| Compound | Symmetry | System | Method | Remark | Result |
|---|---|---|---|---|---|
| Zr4CuAl | P4/mmm | - | r2SCAN-L | - | computed E_gap 0.00 eV |
| HgK2SiSe4 | I-42m | in the unit cell of K2HgGeSe4 | MACE-MPA-0+D3(BJ) (machine-learned potential) | - | G_VRH 10.45 GPa; polycrystalline Young's modulus (Hill) 27.58 GPa; elastic tensor component C11 40.58 GPa; elastic tensor component C12 17.00 GPa; elastic tensor component C13 9.81 GPa; elastic tensor component C33 80.94 GPa |
| CrC (chromium monocarbide) | Fm-3m | under biaxial strain of -2% in the (001) plane | WC | doubtful | net spin moment 0.00 μB per atom |
| ordered ScTe0.5Se0.5 | P4/mmm | - | HSE06 hybrid DFT | - | density of states N(E) averaged over approximately EF ± 0.2 eV 0.490 states/eV per atom; mean Fermi velocity ⟨vF⟩ 7.477 10⁵ m/s |
| LiSbSe2 | R-3m | - | GGA-PBEsol | - | K0 43 GPa |
| Al6InP2As5 | Imm2 | - | r2SCAN meta-GGA | - | orientationally averaged effective hole mass (harmonic average) 0.328 m_e |
| RuMo5Ge2 | P-4m2 | - | HSE06 hybrid DFT | - | density of states N(E) averaged over approximately EF ± 0.2 eV 0.487 states/eV per atom |
| Ni7Ta | P-6m2 | - | SevenNet-l3i5 (machine-learned potential) | - | elastic tensor component C44 57.38 GPa; ν (Hill average) 0.359; aggregate compressional wave velocity VP 5.271 km/s; aggregate shear-wave velocity VS 2.473 km/s; elastic Debye temperature θD 367.2 K |
| ZnIrMg2O6 | R3 | - | optB88-vdW | doubtful: it includes the strain energy of another functional's geometry | enthalpy of formation -1.90 eV per atom |
| MgHf3N4 | I4/mmm | +0.75% uniaxial strain along [001] | r2SCAN meta-GGA | - | computed E_gap 0.00 eV |
| ordered MgMn2Se2Te0.5S0.5 | Cm | - | M06-SX | - | computed E_gap 2.28 eV |
| Mg4SSe2Te | Fmm2 | - | GGA-PBEsol | - | median optical transition energy E_med 5.704 eV |
| PtPd2CoTe6 | R-3 | - | SOGGA | - | density of states N(E) averaged over approximately EF ± 0.2 eV 0.471 states/eV per atom |
| InGaZnO4 (IGZO) | R3m | under biaxial strain of -3% in the (11-20) plane | GAM | - | strain energy per atom 15.99 meV atom⁻¹; average in-plane stress (tensile positive) -6.684 GPa |
| Hg5ZnS2Te4 | P3m1 | - | GGA-PBEsol | - | K0 47 GPa |
| Cu3Ga3SeS5 | P31m | - | PET-OMat-S (machine-learned potential) | without LO-TO splitting | top zone-centre optical mode 357 1/cm |
| Pb4Fe3O8Cl | P4/mmm | at 3 GPa | AM05 | - | net spin moment 0.75 μB per atom |
| Ga4As3Sb | R3m | on the lattice of In4As3Sb | GGA-PBEsol | - | density of states N(E) averaged over approximately EF ± 0.2 eV 0.063 states/eV per atom |
| pseudobrookite-type TiSc2O5 | - | under biaxial strain of +0.8% in the (001) plane | r2SCAN meta-GGA | - | lattice constant a 3.916 angstrom; unit-cell edge length b 10.36 angstrom; cell parameter along the c axis 10.03 angstrom; mass per unit volume 3.554 g cm⁻³; mean nearest-neighbour (NN) spacing 1.985 angstrom; minimum first-shell coordination distance d_min of Sc 2.056 angstrom |
| GaNiAgSc | F-43m | - | r2SCAN meta-GGA | - | cell volume per atom 15.5 Å3/atom |
| GaTi3C | Pm-3m | - | r2SCAN-L | - | enthalpy of formation -0.67 eV per atom |
| YbCl2 (ytterbium(II) chloride) | P-3m1 | - | TM | 4f levels left out | computed lowest direct bandgap 5.508 eV |
| ordered HgTe0.5S0.25Se0.25 | Cm | - | PET-MAD-S 1.6 (machine-learned potential) | - | enthalpy of formation -0.20 eV per atom |
| Y4CGe2 | I4/mmm | - | GGA-PBEsol | - | cell volume per atom 23.1 Å3/atom |